Simulation summary

Formula & Theory & Remark & Inverse interface capacitance (electronic response only) [m²/F] & Interface contribution to EOT (frozen ions) [angstrom] \\
\hline
Fm-3m HfO2(111), distorted by relaxation, on monolayer InSe & r2SCAN+rVV10 & an idealized interface; this method failed its lab check & 9.4 & 3.2 \\
Ta$_2$O$_5$ (100)/Rh (111) stack & r2SCAN+rVV10 & an idealized interface; this method failed its lab check & -1.9 & -0.6 \\
BeO (10$\bar{1}$0)/RuO$_2$ (101) stack & r2SCAN+rVV10 & an idealized interface; this method failed its lab check & 0.3 & 0.1 \\
BeO (10$\bar{1}$0)/Al (100) stack & r2SCAN+rVV10 & an idealized interface; this method failed its lab check & 0.0 & 0.0 \\
Pbam PbZrO3(001), distorted by relaxation, on Fm-3m VN(100) & r2SCAN+rVV10 & an idealized interface; this method failed its lab check & 0.6 & 0.2 \\
Zr$_3$GeO$_8$ (001)/Ni (100) stack & r2SCAN+rVV10 & an idealized interface; this method failed its lab check & -1.1 & -0.4 \\
ferroelectric orthorhombic HfO$_2$ (210)/WN (0001) stack & r2SCAN+rVV10 & an idealized interface; this method failed its lab check & 0.5 & 0.2 \\
rhombohedral Ga$_2$O$_3$ (0001)/WC (11$\bar{2}$0) stack & r2SCAN+rVV10 & an idealized interface; this method failed its lab check & 0.1 & 0.0 \\
ZrSiO$_4$ (110)/Ti (10$\bar{1}$0) stack & r2SCAN+rVV10 & an idealized interface; this method failed its lab check & -3.1 & -1.1 \\
hexagonal BN (0001)/Au (111) stack & r2SCAN+rVV10 & an idealized interface; this method failed its lab check & 2.4 & 0.8 \\
I41/amd HfSiO4(101) on Fm-3m NiSi2(110) & r2SCAN+rVV10 & an idealized interface; this method failed its lab check & 3.2 & 1.1 \\
BaZrO$_3$ (100)/WN (10$\bar{1}$0) stack & r2SCAN+rVV10 & an idealized interface; this method failed its lab check & 1.3 & 0.5 \\
trigonal SiO$_2$ (10$\bar{1}$0)/Ir (111) stack & r2SCAN+rVV10 & an idealized interface; this method failed its lab check & -3.3 & -1.1 \\
trigonal SiO$_2$ (10$\bar{1}$0)/NiSi$_2$ (110) stack & r2SCAN+rVV10 & an idealized interface; this method failed its lab check & -1.7 & -0.6 \\
SiC$_2$N$_4$ (100) (distorted by relaxation)/WN (10$\bar{1}$0) stack & r2SCAN+rVV10 & an idealized interface; this method failed its lab check & -1.6 & -0.6 \\
orthorhombic SrZrO$_3$ (101)/Pd (100) stack & r2SCAN+rVV10 & an idealized interface; this method failed its lab check & -1.4 & -0.5 \\
YF$_3$ (111)/Ta (110) stack & r2SCAN+rVV10 & an idealized interface; this method failed its lab check & -0.4 & -0.1 \\
LaOF (100)/Nb (110) stack & r2SCAN+rVV10 & an idealized interface; this method failed its lab check & -1.7 & -0.6 \\
TiO$_2$ (101) (I4$_1$/amd)/IrO$_2$ (100) stack & r2SCAN+rVV10 & carriers leaked into the film; an idealized interface; this method failed its lab check & 0.8 & 0.3 \\
rhombohedral LaAlO$_3$ (01$\bar{1}$2)/Pd (100) stack & r2SCAN+rVV10 & an idealized interface; this method failed its lab check & 2.4 & 0.8 \\
I41/amd HfSiO4(101) on Fm-3m Ni(111) & r2SCAN+rVV10 & an idealized interface; this method failed its lab check & 0.5 & 0.2 \\
CaF$_2$ (111)/ML GaSe stack & r2SCAN+rVV10 & an idealized interface; this method failed its lab check & 7.6 & 2.6 \\
P42/nmc ZrO2(101) on monolayer MoS2 & r2SCAN+rVV10 & an idealized interface; this method failed its lab check & 10.8 & 3.7 \\
trigonal La$_2$O$_3$ (01$\bar{1}$1) (distorted by relaxation)/FeCo (110) stack & r2SCAN+rVV10 & an idealized interface; this method failed its lab check & 0.8 & 0.3 \\
LaOF (001)/WN (10$\bar{1}$0) stack & r2SCAN+rVV10 & an idealized interface; this method failed its lab check & 0.5 & 0.2 \\
I-42d SiO2(001), distorted by relaxation, on Im-3m W(100) & r2SCAN+rVV10 & carriers leaked into the film; an idealized interface; this method failed its lab check & -2.8 & -1.0 \\
rhombohedral Al$_2$O$_3$ (0001)/Al (111) stack & r2SCAN+rVV10 & an idealized interface; this method failed its lab check & 0.5 & 0.2 \\
HfSiO$_4$ (101)/Cu (100) stack & r2SCAN+rVV10 & an idealized interface; this method failed its lab check & 1.1 & 0.4 \\
ScAl$_3$N$_4$ (010)/Ag (111) stack & r2SCAN+rVV10 & an idealized interface; this method failed its lab check & -1.1 & -0.4 \\
SrF$_2$ (111)/Ru (0001) stack & r2SCAN+rVV10 & an idealized interface; this method failed its lab check & -0.1 & 0.0 \\
CaF$_2$ (110)/Al (110) stack & r2SCAN+rVV10 & an idealized interface; this method failed its lab check & 1.0 & 0.4 \\
Si$_2$N$_2$O (110)/Mo (100) stack & r2SCAN+rVV10 & an idealized interface; this method failed its lab check & -1.9 & -0.7 \\